DFT results

crystal; symmetry; theory; ΔH_f [eV/atom]
AlTlBi2; I-42d; HSE06 hybrid DFT; 0.08